DFT results

## wurtzite BeO in P63mc, phosphorus in an interstitial position, each chemical potential set to the energy per atom of the pure element
rev-vdW-DF2 with HSE06 band edges results
remark: a lower state may be missing; not checked against measurements
formation energy for EF in the middle of the band gap: 11.26 eV
energetically most favorable charge state, Fermi level halfway between VBM and CBM: 0.00 e

## tetragonal BaO3Ti, molybdenum in an interstitial position, each chemical potential set to the energy per atom of the pure element
r2SCAN with HSE06 band edges results
remark: the perfect host is probably unstable at 0 K; a lower state may be missing; not checked against measurements
formation energy for EF in the middle of the band gap: 2.14 eV
energetically most favorable charge state, Fermi level halfway between VBM and CBM: 5 e

## zinc-blende AlSb, cobalt in an interstitial position, each chemical potential set to the energy per atom of the pure element
r2SCAN+rVV10 with HSE06 band edges results
remark: a lower state may be missing; not checked against measurements
formation energy for EF in the middle of the band gap: 1.70 eV
energetically most favorable charge state, Fermi level halfway between VBM and CBM: 1 e

## orthorhombic ordered Hf0.5Zr0.5O2 in Cmmm, zirconium-site sodium, each chemical potential set to the energy per atom of the pure element
rev-vdW-DF2 with HSE06 band edges results
remark: not checked against measurements
formation energy for EF in the middle of the band gap: 6.72 eV
energetically most favorable charge state, Fermi level halfway between VBM and CBM: -3 e

## LiNbO3-type LiO3Ta, tantalum-site magnesium, each chemical potential set to the energy per atom of the pure element
r2SCAN with HSE06 band edges results
remark: not checked against measurements
formation energy for EF in the middle of the band gap: 4.90 eV
energetically most favorable charge state, Fermi level halfway between VBM and CBM: -3 e

## α-Ga2O3 in R-3c, gallium-site zirconium, each chemical potential set to the energy per atom of the pure element
HSE06 results
remark: a hybrid suits this metal reservoir poorly; not checked against measurements
formation energy for EF in the middle of the band gap: -4.56 eV
energetically most favorable charge state, Fermi level halfway between VBM and CBM: 1 e
charge-state +1 formation energy (EF at the VB maximum): -6.88 eV

## hexagonal La2O3 in P-3m1, interstitial Pd, with the pure elements as reservoirs
r2SCAN with HSE06 band edges results
remark: a lower state may be missing; not checked against measurements
formation energy for EF in the middle of the band gap: 3.51 eV
energetically most favorable charge state, Fermi level halfway between VBM and CBM: 1 e

## rutile SnO2 in P42/mnm, Cl on O's site, with the pure elements as reservoirs
HSE06 results
remark: not checked against measurements
formation energy for EF in the middle of the band gap: 2.29 eV
energetically most favorable charge state, Fermi level halfway between VBM and CBM: 1 e
charge-state +1 formation energy (EF at the VB maximum): 0.86 eV